First-principles data

| formula | functional | remark | relative stability of substitutional Re (energy above the lowest-energy Re state there) [eV] | energy difference between the substitutional Re–vacancy pair on Mo sites and the most stable state of Re there [eV] | ΔE of the Re interstitial or interstitialcy vs. the most stable Re configuration there [eV] |
|---|---|---|---|---|---|
| Re diffusion along the Σ3(111)[1-10] symmetric tilt GB in bcc Mo | RPBE | the same calculation in r2SCAN missed its lab check | 0.00 | 0.87 | 1.02 |